DFT results

| Crystal | Symmetry | Case | Theory | Remark | Principal ⁴³Ca hyperfine coupling smallest in magnitude [MHz] | Principal ⁴³Ca hyperfine coupling of middle magnitude [MHz] | Ca-43 hyperfine principal value with the largest modulus [MHz] |
|---|---|---|---|---|---|---|---|
| wurtzite AlN | P63mc | Ca on Al's site next to Ca on Al's site, charge 0, spin 1, about C1 symmetry, nucleus: Ca with 4 N at 2.18 to 2.25 Å, part of the defect, 2.21 Å from the atom with the most spin | HSE06 | the isotropic part lacks core polarization | -4.52 | -4.58 | -16.7 |
| bixbyite Y2O3 | - | calcium-calcium pair (Ca_Y–Ca_Y), charge -1, spin 1/2, on the Y site with 6 O at a mean 2.28 Å and the Y site with 6 O at a mean 2.28 Å, about C1 symmetry, nucleus: Ca with 6 O at 2.30 to 2.49 Å, part of the defect, 2.49 Å from the atom with the most spin | HSE06 | this charge is never the stable one; the isotropic part lacks core polarization | 0.95 | 1.62 | 1.73 |